PBEsol gives Sr₂PtIn₆(10-10) (space group P-3m1, #164) (t_film = 5.7 Å) a surface energy of 0.57 J/m2.
PET-OMAD-S (machine-learned potential) gives InAl₂(11-20) (space group P-3m1, #164) (t_film = 7.5 Å) a surface energy of 0.63 J/m2.